Simulation summary

Pt2Al3 (space group P-3m1, no. 164), N at a vacancy of Pt near Pt on Al's site, replacing one 1a Al atom by DFT-PBEsol (remark: not checked against measurements) → formation energy referenced to interstitial N beside a vacancy on the 1an Al site -0.34 eV